First-principles data

According to PET-OMat-S+D3(BJ) (machine-learned potential), the point defect Ag(Sr) in MgSrSe2 (R-3m) (-1.5% (0001) biaxial strain ({111} of the parent cubic lattice), 1 out of 7 replaced) has a substitution energy of 4.25 eV.
At the DFT (LDA) level, the point defect Ga(Ge) (site 1 of 2) in SnGe2Sb2Te6 (Cm) (1 of 6 replaced) (remark: doubtful: it includes the strain energy of another functional's geometry) shows a substitution energy of -0.27 eV.
According to MACE-MPA-0 (machine-learned potential), the point defect Ti(Cr) in CrNaSe2 (R-3m) (1 of 7 replaced) has a substitution energy of -1.47 eV.
According to RPBE, the point defect Ba(Sr) in Al4Sr (I4/mmm) (1 of 5 replaced) (remark: doubtful: it includes the strain energy of another functional's geometry) has a substitution energy of 0.01 eV.